Simulation summary

Ni4Ag3In3 (space group P-3m1, trigonal) was studied in PBEsol, where its density of states within about 0.4 eV of the Fermi energy equals 0.576 states/eV per atom.
Within PBEsol, CuAuAg3 (space group C2/c, monoclinic) (remark: doubtful: the k-mesh, or the interpolation on it, may be too coarse) is found to have a density of states within about 0.4 eV of the Fermi energy of 0.267 states/eV per atom.